Calculated properties

[PET-OMat-S+D3(BJ) (machine-learned potential)] Cd3Zn2S5 (100) (C2, no. 5), film 8.9 angstroms in thickness: surface energy σ = 1.0 J/m2
[DFT-HSE06] Zn2GaNO2 (100) (Cmc21, no. 36), film 9.6 angstroms in thickness: surface energy σ = 0.8 J/m2
[DFT-HSE06] Ti4Mo3 (0001) (R-3m, no. 166), film 12.8 angstroms in thickness (remark: doubtful: it includes the strain energy of another functional's geometry): surface energy σ = 2.9 J/m2
[DFT-r2SCAN] Au3Ag2In2 (P-1), (001) surface, 13.2 Å film: surface energy σ = 0.8 J/m2
[DFT-PBEsol] Ba2Pt2Al (R-3m), (10-10) surface, 6.3 Å film: surface energy σ = 0.8 J/m2
[DFT-PBEsol] Ti2VMo2 (R-3m), (0001) surface, 4.5 Å film: surface energy σ = 2.4 J/m2
[DFT-r2SCAN] CoPt2Al4 (0001) (R-3m, no. 166), film 20.3 angstroms in thickness: surface energy σ = 1.5 J/m2
[DFT-r2SCAN] Ta2PdAl3 (10-10) (P63/mmc, no. 194), film 8.9 angstroms in thickness: surface energy σ = 2.3 J/m2